DFT results

1. tetragonal Hf0.5Zr0.5O2:Ti (P42/nmc, Ti at 6.25% of cations), on a (001) polar-phase template at -3% epitaxial strain, in its own energetically favored orientation, one Hf15Zr15Ti2O64 quasirandom configuration: DFT-PBEsol (remark: not checked against measurements) shortest axis of the pseudocubic unit cell 4.864 Å, middle pseudocubic lattice parameter 5.077 Å, longest edge of the pseudocubic cell 5.257 Å
2. amorphous In-Ga-Zn-O (In:Ga:Zn = 2:1:1), In atom (bonded to 5 O and 1 H; to 6 O without the defect; 2.37 Å from the defect) at an O vacancy holding two H (charge +2; as one H on metal and a hydroxyl; the missing O was bonded to 3 In and 1 Zn; nearest metals Zn at 1.8 Å, In at 2.1 Å, In at 2.4 Å, In at 2.4 Å and Ga at 3.8 Å): HSE06 on r²SCAN geometries (remark: such values missed their lab check, which had only other elements; a learned potential made the glass) ¹¹⁵In C_Q 231 MHz
3. surface-hydroxylated m-ZrO2(-111) (4.5 OH_br/nm²), surface Zr atom (bonded to 6 O, and to O of the adsorbate; 1.6 Å below the adsorbate-free surface's top heavy atom) beside reacted MeSO3H (split into CH3O3S (on Zr) and H (on O)), coverage = 0.75/nm2: r²SCAN on r²SCAN+rVV10 geometries (remark: other products may be lower) Bader effective charge of zirconium in the ground state 2.66 e, Bader charge on Zr in the core-hole state, including the charge of the hole 2.72 e
4. zinc-blende GaSb (F-43m), H on Sb's site, charge -2, H relaxed off the site, like an interstitial beside a vacancy, no free-carrier scattering, 1e20 defects/cm³: r²SCAN + T-matrix and Boltzmann transport (remark: this method missed its lab check on dopants that give free carriers; rough, as an atom is too loosely held to be harmonic) κ_lat at 300 K with the defects modeled as pure mass disorder 25.7 W/(m·K)
5. amorphous In-Ga-Zn oxide (In:Ga:Zn = 2:2:1), O atom (bonded to 4 In; 3.68 Å from the defect) at interstitial H (charge -1; as H on metal; nearest metals Zn at 1.6 Å, In at 2.0 Å, In at 3.3 Å, Ga at 3.4 Å and In at 3.6 Å): DFT-r2SCAN (remark: such values missed their lab check; a learned potential made the glass; usually not the lowest form at this charge; includes a lasting rearrangement of the glass) nuclear quadrupole coupling constant C_Q of ¹⁷O -2.58 MHz, EFG tensor asymmetry 0.33
6. TiCl4/GaP(110) adsorption system with a bare substrate, not dissociated, surface concentration 0.80E14 cm-2: r²SCAN+rVV10 adsorbate charge state from Bader charge analysis (net charge, electron gain negative) -0.36 e, adsorption-induced vacuum level shift 0.32 eV
7. gaseous dichlorodioxotungsten (WO2Cl2), W atom (bonded to 2 O and 2 Cl), single molecule in vacuum: RPBE ΔSCF on r²SCAN+rVV10 geometries (remark: its lab check passed, but lacked some of these elements; less sure for a transition metal in a compound) ΔBE(W 4f7/2) vs. gas-phase WF6 (reference W bonded to 6 F) -3.28 eV
8. gaseous Sn(OMe), name: methoxotin: ωB97M-V//ωB97X-D3(BJ) weight of Sn-centered 5p orbitals in the relaxed anion's excess-electron orbital 93 %, weight of O-centered 2p orbitals in the relaxed anion's excess-electron orbital 5 %, r_rms (added-electron orbital, anion at its optimized geometry) 2.2 Å